Simulation summary

In experiments on YScO3 (amorphous), the band gap is 6.0 eV (film). At the PBE0 level, YScO3 (P3m1) (cell parameters taken from InScO3) shows a calculated band gap Eg of 6.31 eV.
At the r2SCAN+rVV10 level, WReTe4 (P-6m2) (at 1.5 GPa) shows a relative volume change of -3.884 %.